{"compound": "hafnia", "system": "struck O lattice atom, monoclinic baddeleyite structure, axes a < b < c, β = 99°, bonded to 4 Hf, 192-atom cell at 0 K, kicked about 3° off [100], 61° from pointing at a bonded neighbour, on a line that passes 1.1 Å from the O atom 2.8 Å ahead", "method": "r2SCAN molecular dynamics", "remark": "not checked against measurements", "total formation energy of the relaxed defects left by a recoil of 42.8 eV [eV]": 5.59}
{"compound": "molybdenum disulphide", "system": "struck S lattice atom, 2H polytype, bonded to 3 Mo, 150-atom cell at 0 K, at r2SCAN+rVV10's lattice, kicked about 3° off [0001], 47° from pointing at a bonded neighbour, on a line that passes 0.2 Å from the S atom 3.1 Å ahead", "method": "r2SCAN molecular dynamics", "remark": "not checked against measurements", "total formation energy of the relaxed defects left by a recoil of 32.6 eV [eV]": 6.79, "total formation energy of the relaxed defects left by a recoil of 35.7 eV [eV]": 5.98}